| formula | space group | system | theory | remark | result |
|---|---|---|---|---|---|
| MgLaSc2Pd4 | R-3m, rhombohedral | tantalum atom occupying a scandium lattice site (TaSc), 1 out of 8 | HISS | - | density of electronic states g(E) within roughly 0.4 eV on either side of the Fermi level 0.522 states/eV per atom |
| RuPtNi2Al4 | P4mm, tetragonal | neutral aluminum vacancy (VAl) (next to 6 Al, 4 Ni and 4 Pt), periodic cell with 32 atoms | optB88-vdW | - | density of electronic states g(E) within roughly 0.4 eV on either side of the Fermi level 0.392 states/eV per atom |
| SrPd3P | Pm, monoclinic | carbon atom occupying a phosphorus lattice site (CP), 1 out of 6 | r2SCAN meta-GGA | - | density of electronic states g(E) within roughly 0.4 eV on either side of the Fermi level 0.373 states/eV per atom |
| Ti2NbCo6Al3 | Pmm2 | Ta substituting for Ti (next to 4 Al and 8 Co), 1 in 8 | BLYP | - | density of electronic states g(E) within roughly 0.4 eV on either side of the Fermi level 0.813 states/eV per atom |
| TaPt | P4/nmm | Ni substituting for Pt, 1 in 16 | r2SCAN meta-GGA | - | density of electronic states g(E) within roughly 0.4 eV on either side of the Fermi level 0.460 states/eV per atom |
| Ge3Sb2SeTe5 | Cm, monoclinic | - | rVV10 | doubtful | density of electronic states g(E) within roughly 0.4 eV on either side of the Fermi level 0.277 states/eV per atom |
| ZrB2 | P-3m1 | Na substituting for Zr, 1 in 18 | r2SCAN meta-GGA | - | density of electronic states g(E) within roughly 0.4 eV on either side of the Fermi level 0.108 states/eV per atom |
| TaTi2SnSe8 | P3m1, trigonal | - | MS-B86bl | - | density of electronic states g(E) within roughly 0.4 eV on either side of the Fermi level 0.320 states/eV per atom |
| Co16Ni2P9 | P1, triclinic | distant pair | optB88-vdW | - | density of electronic states g(E) within roughly 0.4 eV on either side of the Fermi level 0.912 states/eV per atom; spin polarisation near the Fermi level -39.36 %; cell spin magnetic moment 7.029 μ_B; maximum local spin moment 0.948 μ_B |
| TaWCN | P-6m2 | - | HSE06 hybrid DFT | - | density of electronic states g(E) within roughly 0.4 eV on either side of the Fermi level 0.116 states/eV per atom |
| WNi2Si3 | Pmc21 | - | r2SCAN meta-GGA | - | density of electronic states g(E) within roughly 0.4 eV on either side of the Fermi level 0.234 states/eV per atom |
| CaMg8Rh4 | I4/mmm, tetragonal | - | OFR2 | doubtful: the average over energy may be far from the value at the Fermi level itself, and can even change the other way | density of electronic states g(E) within roughly 0.4 eV on either side of the Fermi level 0.525 states/eV per atom |
| Hf3Rh2Al3 | P-62m, hexagonal | neutral rhodium on the hafnium site (RhHf), periodic cell with 24 atoms | rMS-RPBEl | - | density of electronic states g(E) within roughly 0.4 eV on either side of the Fermi level 0.527 states/eV per atom |
| Ba7Al10 | R-3m, rhombohedral | neutral barium vacancy (VBa) (13-fold site), periodic cell with 34 atoms | r2SCAN+rVV10 | - | density of electronic states g(E) within roughly 0.4 eV on either side of the Fermi level 0.463 states/eV per atom |
| PdZn2F6 | P-31m, trigonal | neutral native palladium interstitial (Pd(i)), periodic cell with 27 atoms | HSE06 hybrid DFT | doubtful: a missing or small moment may come from starting with too little spin, or none | density of electronic states g(E) within roughly 0.4 eV on either side of the Fermi level 0.003 states/eV per atom |
| Hf2NiAsP | P63/mmc, hexagonal | - | HISS | - | density of electronic states g(E) within roughly 0.4 eV on either side of the Fermi level 0.164 states/eV per atom |
| Ag3O2 | R-3m, rhombohedral | - | SCAN | - | density of electronic states g(E) within roughly 0.4 eV on either side of the Fermi level 0.534 states/eV per atom |
| LaPtPdAl2 | P4/nmm, tetragonal | - | TM | - | density of electronic states g(E) within roughly 0.4 eV on either side of the Fermi level 0.705 states/eV per atom |
| Sc3Ir2Ni | P-3m1, trigonal | cobalt atom occupying an iridium lattice site (CoIr) (site 2 of 3), 1 out of 12 | HSE06 hybrid DFT | - | density of electronic states g(E) within roughly 0.4 eV on either side of the Fermi level 0.394 states/eV per atom |
| Mg3Cu2Zn2P4 | P-3m1, trigonal | carbon atom occupying a phosphorus lattice site (CP) (3-fold site), 1 out of 12 | GGA-PBEsol | - | density of electronic states g(E) within roughly 0.4 eV on either side of the Fermi level 0.101 states/eV per atom |
| Y2Ir4NiGa3 | C222, orthorhombic | aluminum atom occupying a gallium lattice site (AlGa) (4-fold site), 1 out of 9 | GGA-PBEsol | - | density of electronic states g(E) within roughly 0.4 eV on either side of the Fermi level 0.650 states/eV per atom |
| ScHfZr2N4 | P2/m, monoclinic | neutral hafnium on the scandium site (HfSc), periodic cell with 32 atoms | r2SCAN+SOC | - | density of electronic states g(E) within roughly 0.4 eV on either side of the Fermi level 0.279 states/eV per atom |
| Ta2NbSi3C6 | P3m1, trigonal | - | DFT-LDA | - | density of electronic states g(E) within roughly 0.4 eV on either side of the Fermi level 0.225 states/eV per atom |
| WRh3 | P63/mmc, hexagonal | rhenium atom occupying a tungsten lattice site (ReW), 25% Re-doped | vdW-DF-cx | - | density of electronic states g(E) within roughly 0.4 eV on either side of the Fermi level 0.784 states/eV per atom |
| Ta3MoS7Se | R3m | neutral N interstitial, 36-atom cell | rVV10 | - | density of electronic states g(E) within roughly 0.4 eV on either side of the Fermi level 0.394 states/eV per atom |
| PtNb2S4Se2 | C2/m | - | GFN1-xTB (tight binding) | - | density of electronic states g(E) within roughly 0.4 eV on either side of the Fermi level 0.456 states/eV per atom |
| SnSi3 | Pm, monoclinic | bismuth atom occupying a tin lattice site (BiSn) (site 3 of 3), 1 out of 6 | GGA-PBEsol | - | density of electronic states g(E) within roughly 0.4 eV on either side of the Fermi level 0.211 states/eV per atom |
| ZrNbFe2As2 | Pmn21 | - | SCAN | - | density of electronic states g(E) within roughly 0.4 eV on either side of the Fermi level 0.645 states/eV per atom |
| SrAg6In4 | P3, trigonal | thallium atom occupying an indium lattice site (TlIn) (11-fold site), 1 out of 12 | r2SCAN+SOC | - | density of electronic states g(E) within roughly 0.4 eV on either side of the Fermi level 0.373 states/eV per atom |
| Ti5Cu | Cmmm, orthorhombic | - | optPBE-vdW | - | density of electronic states g(E) within roughly 0.4 eV on either side of the Fermi level 1.521 states/eV per atom |
| Sr2PtPd3Si4 | C222, orthorhombic | silver atom occupying a palladium lattice site (AgPd) (4-fold site), 1 out of 9 | r2SCAN meta-GGA | - | density of electronic states g(E) within roughly 0.4 eV on either side of the Fermi level 0.437 states/eV per atom |
| Co3PtAl4 | P4/mmm, tetragonal | zinc atom occupying an aluminum lattice site (ZnAl), 1 out of 16 | BEEF-vdW | - | density of electronic states g(E) within roughly 0.4 eV on either side of the Fermi level 0.491 states/eV per atom |